Simulation summary

Ca2MoO5 (No. 107); DD-r2SCANH; calculated minimum direct band gap 6.647 eV
Cs2KAsF6 (No. 225); HSE06 hybrid DFT; calculated VBM–CBM gap 5.98 eV
C22H4F8O2 (No. 2), at 2 GPa; rVV10 (remark: without LO-TO splitting); highest-frequency Γ mode without LO–TO splitting 3184 1/cm
MgMn2C (No. 160); SevenNet-0 (machine-learned potential) (remark: without LO-TO splitting); highest-frequency Γ mode without LO–TO splitting 586 1/cm
Mn2Pd12BiSb (I4/mmm), no spin; MS0 (remark: doubtful: it includes the strain energy of another functional's geometry); E − EFM (FM-initialized reference) 2546 meV per Mn atom
MnCr6Al6 (Immm); LDA (VWN) (remark: doubtful); net magnetization 0.27 μ_B/atom
B3 beryllium telluride, +2.4% uniaxial strain along [110], other dimensions held; DFT-LDA; harmonic average of the effective mass of holes over crystal directions 0.280 m0; energy relative to the unstrained structure 4.416 meV/atom; σ (uniaxial, tension positive) 2.859 GPa
LiTaIrAl (F-43m); optB86b-vdW; minimum optical phonon frequency ω_min at the Γ point (imaginary modes negative) 169.1 1/cm